{"compound": "half-Heusler ScPtSb", "space_group": "F-43m", "method": "GGA-PBEsol", "theoretical bandgap energy [eV]": 0.7}
{"compound": "HfZrNb2O8", "space_group": "Pm", "system": "+1.5% uniaxial strain along [001]", "method": "MACE-MPA-0 (machine-learned potential)", "mean atomic volume [Å^3/atom]": 11}
{"compound": "Cd3Se2Te", "space_group": "P-3m1", "method": "GGA-PBE", "mean density of states in a window of roughly ±0.2 eV centred on EF [states/eV per atom]": 0.234, "arithmetic mean of the Voigt and Reuss shear moduli [GPa]": 23.48, "polycrystalline Young's modulus (Hill) [GPa]": 61.74, "c11 [GPa]": 84.05, "c12 [GPa]": 41.42, "c13 [GPa]": 40.90}
{"compound": "Mo7Ag", "space_group": "C2/m", "method": "GGA-PBEsol", "minimum distance from Mo to its nearest neighbors [Å]": 2.644, "maximum distance from Mo to its first-shell neighbors [Å]": 3.224}
{"compound": "Co6TaGeSi", "space_group": "P-6", "system": "ferromagnetic order", "method": "GGA-PBEsol", "mean atomic volume [Å^3/atom]": 11}
{"compound": "BaFe2TiO6", "space_group": "R3", "system": "under uniaxial strain of +2% in the [0001] direction", "method": "GGA-PBE", "magnetic moment [Bohr magnetons per atom]": 0.0}
{"compound": "NbRu3O8", "space_group": "Cmmm", "system": "at 4 GPa", "method": "GGA-PBE", "maximum distance from Ru to its first-shell neighbors [Å]": 2.021, "relative volume variation [%]": -1.579}
{"compound": "InGaN2", "space_group": "P3m1", "method": "r2SCAN+rVV10", "lowest zone-center optical phonon frequency (negative if imaginary) [cm-1]": 108.1}
{"compound": "LuMnSi", "space_group": "Pnma", "method": "GGA-PBE", "heat of formation [eV per atom]": -0.6}
{"compound": "HfSiO4", "space_group": "Cmmm", "system": "+1.2% biaxial strain in the (100) plane", "method": "GGA-PBEsol", "theoretical bandgap energy [eV]": 1.7, "observed": "unstrained HfSiO4 (amorphous): band gap = 6.0 eV"}
{"compound": "Ir4GeSi", "space_group": "R-3m", "method": "PET-OMat-S (machine-learned potential)", "remark": "without LO-TO splitting", "highest Γ-point phonon frequency [cm-1]": 374}
{"compound": "Cd2LaSbO6", "space_group": "R-3", "method": "GGA-PBEsol", "mean atomic volume [Å^3/atom]": 14}